{"compound": "C15 Fe2Yb", "space_group": "Fd-3m, no. 227", "system": "neutral interstitial H atom, supercell of 24 atoms", "method": "MVS", "remark": "4f moments left out", "D(E) averaged from about 0.4 eV below to about 0.4 eV above E_F [states/eV per atom]": 0.962, "spin polarisation in the vicinity of the Fermi level [%]": -66.51, "net spin magnetic moment per cell [μB]": 35.48, "maximum site-projected spin moment [μB]": 2.515}
{"compound": "HgSnS", "space_group": "P3m1", "method": "r²SCAN", "formation energy [eV per atom]": -0.23}